the product complex of the gas-phase ligand exchange BCl3 + Al(CH3)3 → BCl2CH3 + Al(CH3)2Cl, singlet by PBE0-D3(BJ)//ωB97X-D3(BJ) (remark: not checked against measurements) => enthalpy at 298 K relative to the separated reactants -160.3 kJ/mol
In-Ga-Zn oxide (amorphous, 5:1:3 metal atomic ratio), O atom (bonded to 3 In; 3.86 Å from the defect) at an O vacancy holding one H (charge +1; as H on metal; the missing O was bonded to 3 In and 1 Zn; nearest metals In at 2.0 Å, In at 2.4 Å, In at 2.5 Å, Zn at 2.9 Å and In at 3.4 Å) by LAK on r²SCAN geometries (remark: such values missed their lab check; a learned potential made the glass; the structure isn't a minimum in HSE06) => quadrupole coupling C_Q of ¹⁷O 5.85 MHz
rhodium (Rh) (space group Fm3̄m), (243) face, unreconstructed, vicinal to (111) by RPBE on rescaled PBEsol geometries (remark: not checked against measurements) => surface energy 2.09 J/m²
F interstitial in amorphous Ga-Zn-O (Ga:Zn = 2:1), at a site where it rests at charge -1 as a fluoride ion, with F bonded to Ga at 1.92 Å, Zn at 2.10 Å, Fermi level at the conduction band minimum, against ½F2 by hybrid DFT (HSE06) (remark: a learned potential made the glass; not checked against measurements; one site in one model) => formation energy (charge -1) -3.65 eV
N₂-adsorbed hydroxylated m-ZrO₂ (1̄11) surface, 4.5 bridging OH groups/nm², coverage 0.75 per nm², intact by RPBE-D3//r²SCAN+rVV10 (remark: not checked against measurements) => adsorption energy (negative if bound) -0.20 eV
gas-phase reaction [Sr(OEt)2]2 → 2 Sr(OEt)2 by a collision-limit estimate on PBE0-D3(BJ) (remark: not checked against measurements) => log10 of an upper bound on the high-pressure rate constant in s⁻¹ (200 °C) -5.4, log10 of an upper bound on the high-pressure rate constant in s⁻¹ (300 °C) -0.9, log10 of an upper bound on the high-pressure rate constant in s⁻¹ (400 °C) 2.3
(101̄0)-oriented 180° domain wall in AgI with the wurtzite structure, the zigzag inversion boundary IDB* by r²SCAN+rVV10 (remark: not checked against measurements) => change in polarization across the wall 43.6 μC/cm²
the gas-phase dissociation Mo(C2H4)⁺ → Mo⁺ + C2H4 by ωB97M-V//ωB97X-D3(BJ) (remark: not checked against measurements) => dissociation energy at 0 K 1.37 eV
Mg-Si co-doped wurtzite GaN with 16.7% Mg and 16.7% Si on the cation sites, (0001) film at +2% biaxial strain, one quasi-random Ga32Mg8Si8N48 cell by DFT (LDA) (remark: not checked against measurements) => longitudinal sound speed along c at open circuit 8.10 km/s
isolated slab with 8 metal-atom layers built from bulk P21/c Hf₀.₅Zr₀.₅O₂ in the (110) orientation, Hf and Zr in alternate planes, with 2 H2O taken up on each face per 38 Å² cell by r²SCAN+rVV10 (remark: this method missed its lab check) => surface energy (mean of both faces, relative to the crystal and free H2O at 0 K) 0.30 J/m², energy change from the bare film (per H2O taken up, negative if favorable) -1.797 eV
octafluorocyclobutane adsorbed on a free monolayer of MoS2, coverage 0.72 per nm², intact by ωB97M-V//r²SCAN+rVV10 (remark: not checked against measurements) => adsorption energy (negative if bound) -0.38 eV
Mg-V co-doped wurtzite AlN with 25% Mg and 12.5% V on the cation sites, stress-free, one quasi-random Al30Mg12V6N48 cell by DFT (LDA) (remark: the gap is narrow, which makes responses unsure) => longitudinal sound speed along c at open circuit 8.91 km/s
α-gallium nitride, Au_{Ga}, charge -2 by DFT (r2SCAN) (remark: such values missed their lab check, which had only other elements) => initial-state Ga 2p binding-energy shift from the perfect crystal (mean over 3 atoms 3.1 Å from the defect's centre) -0.87 eV, initial-state Ga 2p binding-energy shift from the perfect crystal (mean over 6 atoms 3.2 Å from the defect's centre) -0.94 eV, initial-state Ga 2p binding-energy shift from the perfect crystal (mean over 2 atoms 3.3 Å from the defect's centre) -0.94 eV
low-cristobalite SiO₂ (101) facet terminated by single silanols at 4.9/nm², Si atom (in SiH2; bonded to 2 H, and to O of the surface) of the adsorbed product of the step O-SiH2(NEt2)* + H → O-SiH2* + HNEt2 (earlier: SiH2(NEt2)2 binds at O-H and loses NEt2 as HNEt2), coverage 0.61 per nm² by r²SCAN ΔSCF on r²SCAN+rVV10 geometries (remark: its lab check passed, but had no case like this; the product may have lower forms) => core-level Si 2p3/2 binding energy (from the vacuum level of the adsorbate-free surface, calibrated to one measured line) 107.62 eV, core-level Si 2p3/2 binding-energy shift (relative to the substrate's own line) -1.03 eV, initial-state part of the Si 2p3/2 shift (relative to the substrate's own line) -0.94 eV, final-state (screening) part of the Si 2p3/2 shift (relative to the substrate's own line) -0.09 eV
substitutional Si on the Ti site in amorphous Ti₄₂Si₈N₅₀, mean over sites by PBEsol on r²SCAN geometries (remark: not checked against measurements; a learned potential made the glass; some hops differ from the host atom's; sites were chosen for an easy hop of the host's atom) => binding energy to a neighbouring Ti vacancy (positive if they attract) 0.41 eV
tungsten (W) (space group Im3̄m), Pd_W at the 1/2⟨111⟩ edge dislocation, Burgers vector 1/2⟨111⟩, line along ⟨112⟩, glide plane (110), one defect per 7.7 Å of line by DFT (PBEsol) (remark: the same calculation in r2SCAN missed its lab check) => binding energy to the dislocation (positive if they attract) 1.30 eV